First-principles data

When the reaction SiC* → C* + Si* on Si-terminated C54-TiSi2(111) is calculated with optB88-vdW//rev-vdW-DF2 (remark: the same calculation in rev-vdW-DF2 missed its lab check), the E_a from the adsorbed reactant is 1.18 eV. When the aqueous cleavage of the Si-H bond of SiH2(SiH3)-H (a cluster model of silicon) by OH⁻ (3 further explicit waters, etchant at 1 mol/L, associative path) is calculated with r2SCAN-D4/SMD//B3LYP-D4 (remark: this method missed its lab check), the maximum Gibbs energy rise from the reactants or any minimum to a later transition state at 25 °C is 61.2 kJ/mol and the base-10 logarithm of the per-bond Eyring rate in s⁻¹ at 25 °C and an etchant concentration of 1 mol L⁻¹ is 2.1. When H atom transfer from adsorbed CH2CCHCCH2 to the Al-terminated θ-CuAl2(001) surface, leaving CH2CCHCCH* is calculated with harmonic transition-state theory on optB88-vdW//rev-vdW-DF2 (remark: the same calculation in rev-vdW-DF2 missed its lab check on barriers), the log10(k_f/s⁻¹) at 200 °C is 2.9, the log10(k_f/s⁻¹) at 300 °C is 4.7, the log10(k_f/s⁻¹) at 400 °C is 6.0 and the base-10 logarithm of the per-site reverse rate constant in s⁻¹ at 300 °C and unit coverages is 9.2. When O on As's site next to a vacancy of Ga in zinc-blende GaAs in F-43m (charge 0, spin 1, about Cs symmetry, nucleus: O with 3 Ga at 2.00 Å, part of the defect, 4.43 Å from the atom with the most spin) is calculated with PBEsol on HSE06 geometries, the ¹⁷O isotropic hyperfine coupling constant is -0.42 MHz, the anisotropic ¹⁷O hyperfine coupling constant b (A∥ = a + 2b) is 0.24 MHz, the ¹⁷O quadrupolar coupling constant C_Q is 7.18 MHz and the spin-up minus spin-down electron count in the atom's Voronoi cell is 0.006 electrons. We ran HSE06 on r2SCAN+rVV10 geometries on polar orthorhombic (Pca21) HfO2 with Sc on 6.25% of the cation sites and Ta on 6.25% of the cation sites (stress-free, one quasi-random Hf28Sc2Ta2O64 cell, uniform polarization reversal through the tetragonal structure) (remark: not checked against measurements) and found that its polarization switching barrier is 77.0 meV per formula unit. We ran TASK on r2SCAN geometries on In2O3 (Ia-3) with Y on 6.25% of the In sites (1.9×10²¹ cm⁻³) (periodic array of neutral dopants, site beside 6 O, at the undoped r2SCAN lattice, site symmetry 2, no spin-orbit coupling) (remark: not checked against measurements; another form is close in energy, and other methods may prefer it) and found that its CB velocity ratio (doped/undoped, corrected for zone folding, at the E_F expected for 1 e⁻ per dopant) is 0.99, its spectral weight of the unfolded conduction band at the level corresponding to one electron per dopant is 94 %, its Y character of the conduction band at the Fermi level corresponding to one electron per dopant is 1.1 % and its CB weight on replaced host atom (undoped, at E_F for n = N_dopant) is 3.3 %. When a Zn atom (bonded to 4 O at 1.94 to 2.02 Å) (the higher in coupling of 2 such) in amorphous 1:1:2 indium-gallium-zinc oxide (melt-quench model no. 1, without defects) is calculated with r²SCAN (remark: such values missed their lab check; a learned potential made the glass), the ⁶⁷Zn NQCC (C_Q) is 22.1 MHz and the asymmetry parameter η of the electric field gradient tensor is 0.66. We ran PBE0-D3(BJ) on r2SCAN+rVV10 geometries on the reaction Ca-O + H2O → Ca-OH + H-O of one molecule with one Ca-O bond in CaMgSi2O6 glass (at one 2.36 Å bond picked as typical, with the attacked Ca bonded to 6 O, and the leaving O to 1 Si, 1 Mg and 1 Ca at angles of 104° and 129° to the bond) (remark: a learned potential made the glass; the attacked bond doesn't fully break) and found that its computed Γ-point band gap of the cell at the transition state is 6.24 eV and its computed zone-center band gap of the reacted supercell is 6.21 eV. We ran PBEsol on Ni on the Si site at the (112)[1-10] symmetric tilt grain boundary in C11b MoSi2 (area per solute atom of 0.82 nm²) (remark: not checked against measurements; the solute relaxes over 1 Å off that site) and found that its impurity segregation energy at the most favourable site with respect to a substitutional lattice site in bulk MoSi2 (negative = exothermic) is -1.15 eV. We ran harmonic transition-state theory on r2SCAN+rVV10//rev-vdW-DF2 on the surface reaction SiH2SiH2* → 2 SiH2* over the Si-terminated (112) plane of tetragonal WSi2 (remark: the same calculation in rev-vdW-DF2 missed its lab check on barriers) and found that its log10(k_f/s⁻¹) at 200 °C is 3.7, its log10(k_f/s⁻¹) at 300 °C is 5.3, its log10(k_f/s⁻¹) at 400 °C is 6.5 and its base-10 logarithm of the per-site reverse rate constant in s⁻¹ at 300 °C and unit coverages is 2.9. We ran RPBE//rev-vdW-DF2 on the reaction NO* → N* + O* on Ru(10-11) and found that its E_a from the adsorbed reactant is 0.16 eV. When an isolated pair of neutral Ti and Au atoms (lowest electronic state found, classical scattering by the repulsive part of the potential, by centre-of-mass energy) is calculated with scalar-relativistic LDA (remark: not checked against measurements), the cross section for momentum transfer at an energy of 100 eV is 4.27 Å², the cross section for momentum transfer at an energy of 300 eV is 2.75 Å², the cross section for momentum transfer at an energy of 1000 eV is 1.56 Å² and the cross section for momentum transfer at an energy of 3000 eV is 0.841 Å². When a Cl atom (in C3H7Cl2Si; bonded to Si, and to Zr of the surface; Cl-Si 2.20 Å, Cl-surface Zr 2.74 Å) of reacted Si(nPr)Cl3 (split into C3H7Cl2Si (on O and Zr) and Cl (on Zr)) on hydroxylated m-ZrO2(-111) slab with 4.5 bridge-bonded OH per nm² of surface (areal coverage of 0.75 per square nanometer) is calculated with r2SCAN on r2SCAN+rVV10 geometries (remark: other products may be lower), the ground-state Bader charge of Cl is -0.74 e, the Bader charge of Cl with the core hole (hole charge included) is -0.01 e and the increase in the adsorbate's Bader electron population with the core hole (an overestimate of the charge transfer) is 0.18. When the gas-phase reaction Hf(CH3)2Cp2 + cyclo[OSiH2OSiH2] → Hf(OSiH2OSiH2(cyclo[CHCHCHCHCH]))(CH3)2Cp (second reactant: a molecular model of a siloxane ring of two Si; surface modeled: silica) is calculated with transition-state theory with Eckart tunneling on r2SCAN-D4//ωB97X-D3(BJ) (remark: not checked against measurements), the log10 of the high-pressure-limit rate constant (cm³ molecule⁻¹ s⁻¹) at 100 °C is -24.1, the log10 of the high-pressure-limit rate constant (cm³ molecule⁻¹ s⁻¹) at 200 °C is -22.2, the log10 of the high-pressure-limit rate constant (cm³ molecule⁻¹ s⁻¹) at 300 °C is -21.0 and the log10 of the high-pressure-limit rate constant (cm³ molecule⁻¹ s⁻¹) at 400 °C is -20.1. When interstitial Al at the Si core of the basal 90° Shockley partial in SiC in P63mc (4H polytype, Burgers vector 1/3⟨1-100⟩, line along ⟨11-20⟩, glide plane (0001), core structure: glide set, with the double-period reconstruction, one defect per 12.3 Å of line) is calculated with r²SCAN, the d_NN(Al) at the dislocation core, q = +1 is 1.93 Å, the Löwdin atomic charge of Al at the dislocation core (defect charge state +1) is 0.84 e, the distance of the lowest-energy site from the dislocation core centre, charge state +1 is 2.3 Å and the Voronoi excess volume, before segregation, of its most favourable core site at charge +1 is 5.9 %. We ran r2SCAN+rVV10//rev-vdW-DF2 on the surface reaction SiHBr3_ads → SiHBr2_ads + Br_ads on single-crystal Mo(110) (remark: not checked against measurements) and found that its ΔE_rxn (species adsorbed separately) is -2.94 eV.